Relaxed structures from a DFT study of Se on Si's site next to Zn on Si's site in Si (Fd-3m)

They can include metastable forms, forms that only their symmetry keeps from distorting, and reference structures, such as a clean host or a free molecule. Many lattices were held, and may come from another functional. Learned potentials proposed many of the starting structures, and made any amorphous part.

A supercell with the defect (1 Se, 214 Si and 1 Zn atoms, charge +1, net moment 1 μB), relaxed in HSE06:
216
Lattice="16.3327 0 0 0 0 16.3327 0 -16.3327 0" pbc="T T T"
Si 3.393 -2.055 0.65
Si 6.12 -15.657 0.674
Si 11.547 -15.649 0.684
Si 3.398 -12.933 0.686
Si 8.841 -12.931 0.681
Si 14.286 -12.904 0.685
Si 0.681 -10.203 0.683
Si 6.123 -10.209 0.682
Si 11.562 -10.207 0.683
Si 3.403 -7.487 0.678
Si 8.846 -7.482 0.682
Si 14.286 -7.499 0.685
Si 0.686 -4.805 0.693
Si 6.12 -4.763 0.673
Si 11.569 -4.762 0.69
Si 8.839 -2.044 0.681
Si 0.722 -15.565 0.754
Si 14.211 -2.084 0.76
Si 4.766 -14.294 2.037
Si 10.197 -14.285 2.05
Si 2.041 -11.564 2.042
Si 7.484 -11.569 2.042
Si 15.65 -8.852 2.048
Si 4.764 -8.848 2.041
Si 10.204 -8.846 2.043
Si 7.481 -6.124 2.041
Si 12.931 -6.129 2.042
Si 4.759 -3.405 2.037
Si 10.202 -3.402 2.042
Si 15.68 -3.414 2.046
Si 2.043 -0.711 2.037
Si 7.482 -0.68 2.04
Si 15.622 -14.258 2.071
Si 12.919 -11.561 2.052
Si 2.042 -6.153 2.063
Si 12.898 -0.654 2.073
Si 8.842 -15.653 3.404
Si 14.288 -15.65 3.424
Si 3.396 -15.646 3.394
Si 0.688 -12.916 3.416
Si 6.124 -12.929 3.402
Si 11.564 -12.929 3.408
Si 3.405 -10.206 3.404
Si 8.844 -10.207 3.403
Si 14.288 -10.207 3.408
Si 0.677 -7.5 3.416
Si 6.123 -7.485 3.402
Si 11.566 -7.485 3.405
Si 3.399 -4.765 3.398
Si 8.843 -4.765 3.404
Si 14.283 -4.761 3.402
Si 11.556 -2.051 3.416
Si 0.677 -2.041 3.418
Si 6.122 -2.041 3.399
Si 2.04 -14.293 4.767
Si 7.485 -14.29 4.763
Si 12.922 -14.286 4.773
Si 4.765 -11.569 4.762
Si 10.204 -11.567 4.766
Si 15.646 -11.566 4.772
Si 2.044 -8.85 4.769
Si 7.484 -8.847 4.764
Si 12.928 -8.844 4.767
Si 4.764 -6.125 4.762
Si 10.206 -6.125 4.766
Si 15.654 -6.122 4.763
Si 2.045 -3.407 4.768
Si 7.483 -3.405 4.764
Si 12.93 -3.402 4.771
Si 4.757 -0.683 4.758
Si 10.205 -0.677 4.768
Si 15.651 -0.681 4.777
Si 0.683 -15.652 6.131
Si 6.124 -15.65 6.12
Si 11.569 -15.654 6.13
Si 3.406 -12.929 6.122
Si 8.846 -12.929 6.125
Si 14.291 -12.933 6.131
Si 0.682 -10.207 6.123
Si 6.125 -10.207 6.123
Si 11.567 -10.207 6.127
Si 3.404 -7.484 6.124
Si 8.845 -7.486 6.126
Si 14.29 -7.481 6.126
Si 0.68 -4.764 6.127
Si 6.123 -4.765 6.125
Si 11.568 -4.765 6.128
Si 3.402 -2.041 6.127
Si 8.85 -2.041 6.123
Si 14.29 -2.045 6.132
Si 4.766 -14.29 7.482
Si 10.209 -14.29 7.486
Si 15.654 -14.292 7.491
Si 2.046 -11.563 7.476
Si 7.486 -11.567 7.484
Si 12.93 -11.57 7.489
Si 15.651 -8.852 7.481
Si 4.767 -8.845 7.483
Si 10.208 -8.846 7.487
Si 2.044 -6.124 7.486
Si 7.486 -6.125 7.486
Si 12.93 -6.124 7.489
Si 4.765 -3.403 7.488
Si 10.208 -3.405 7.488
Si 15.656 -3.403 7.49
Si 2.044 -0.68 7.49
Si 7.494 -0.679 7.479
Si 12.932 -0.681 7.491
Si 8.852 -15.65 8.849
Si 3.41 -15.649 8.844
Si 0.684 -12.915 8.831
Si 6.127 -12.93 8.843
Si 11.57 -12.93 8.848
Si 3.407 -10.208 8.84
Si 8.847 -10.207 8.846
Si 14.291 -10.209 8.85
Si 0.684 -7.496 8.837
Si 6.126 -7.484 8.845
Si 11.569 -7.484 8.849
Si 8.847 -4.764 8.848
Si 0.686 -2.044 8.85
Si 6.138 -2.039 8.835
Si 11.572 -2.042 8.849
Si 14.299 -15.659 8.853
Si 3.4 -4.76 8.852
Si 14.297 -4.764 8.851
Si 2.049 -14.264 10.182
Si 7.488 -14.291 10.205
Si 12.936 -14.295 10.208
Si 4.77 -11.565 10.201
Si 10.21 -11.568 10.207
Si 15.657 -11.572 10.209
Si 2.045 -8.852 10.202
Si 7.489 -8.844 10.205
Si 12.93 -8.848 10.207
Si 4.766 -6.124 10.207
Si 10.208 -6.124 10.207
Si 15.656 -6.141 10.197
Si 2.047 -3.395 10.219
Si 7.485 -3.403 10.206
Si 12.934 -3.405 10.212
Si 4.781 -0.682 10.191
Si 10.213 -0.684 10.213
Si 15.669 -0.681 10.218
Si 0.719 -15.632 11.539
Si 6.128 -15.65 11.563
Si 11.578 -15.648 11.576
Si 3.412 -12.923 11.56
Si 8.851 -12.931 11.565
Si 14.287 -12.932 11.573
Si 0.681 -10.207 11.566
Si 6.131 -10.208 11.563
Si 11.569 -10.206 11.568
Si 3.408 -7.494 11.564
Si 8.848 -7.483 11.567
Si 14.292 -7.488 11.568
Si 0.683 -4.779 11.56
Si 6.121 -4.759 11.571
Si 11.572 -4.766 11.571
Si 14.323 -2.059 11.579
Si 3.415 -2.011 11.557
Si 8.845 -2.042 11.569
Si 4.791 -14.262 12.923
Si 10.207 -14.294 12.932
Si 15.693 -14.287 12.917
Si 2.05 -11.564 12.92
Si 7.498 -11.563 12.925
Si 12.931 -11.565 12.931
Si 4.77 -8.852 12.926
Si 10.202 -8.852 12.927
Si 15.653 -8.849 12.928
Si 12.907 -6.154 12.929
Si 2.047 -6.138 12.924
Si 7.485 -6.124 12.926
Si 15.622 -3.49 12.927
Si 4.754 -3.395 12.923
Si 10.203 -3.408 12.925
Si 7.483 -0.68 12.927
Si 12.936 -0.714 12.929
Si 2.082 -0.625 12.898
Zn 0.802 -2.103 14.168
Si 8.841 -15.652 14.289
Si 3.437 -15.63 14.254
Si 14.217 -15.566 14.251
Si 0.682 -12.909 14.29
Si 6.142 -12.915 14.287
Si 11.557 -12.917 14.283
Si 3.404 -10.207 14.29
Si 8.849 -10.207 14.29
Si 14.288 -10.203 14.29
Si 0.683 -7.491 14.289
Si 6.133 -7.493 14.286
Si 11.555 -7.501 14.293
Si 3.411 -4.778 14.286
Si 8.844 -4.764 14.291
Si 14.277 -4.809 14.284
Si 6.122 -2.043 14.284
Si 11.553 -2.042 14.294
Si 2.056 -14.287 15.611
Si 4.763 -11.572 15.647
Si 4.774 -6.139 15.647
Si 10.208 -6.123 15.649
Si 7.481 -3.401 15.647
Si 12.925 -3.416 15.622
Si 4.757 -0.68 15.636
Si 7.483 -14.291 15.651
Si 12.901 -14.258 15.682
Si 10.201 -11.567 15.658
Si 15.652 -11.556 15.652
Si 7.489 -8.851 15.652
Si 12.922 -8.853 15.655
Si 2.043 -8.849 15.651
Si 15.646 -6.149 15.658
Si 2.051 -3.489 15.684
Si 10.195 -0.68 15.653
Se 15.599 -0.632 15.705
